DFT results

SiC (silicon carbide) in P6<sub>3</sub>mc, No. 186, interstitial Na at the Si core of the Frank partial of vacancy type, 4H polytype, b = 1/4[0001], line direction ⟨11-20⟩, fault plane (0001), lowest-energy core found, one defect every 12.3 Å along the line by DFT-r2SCAN (remark: this method missed its lab check in Si) → defect–dislocation interaction energy, attraction counted as positive, Fermi energy 0.57 eV above the valence band edge 3.86 eV, defect–dislocation interaction energy, attraction counted as positive, Fermi energy 1.74 eV above the valence band edge 4.14 eV
Si (silicon) in Fd-3m, No. 227, Be on Si's site at the perfect 60° dislocation, Burgers vector 1/2⟨110⟩, line along ⟨110⟩, glide plane (111), core structure: glide set, with a 5/7 ring and its core atoms paired along the line, one defect per 15.4 Å of line by dielectric-dependent r²SCAN hybrid on r²SCAN geometries (remark: the same calculation in r2SCAN missed its lab check) → segregation energy from the bulk (charge state -2) to the dislocation core (charge state 0), Fermi level at mid-gap, sign chosen so that positive means attraction 0.91 eV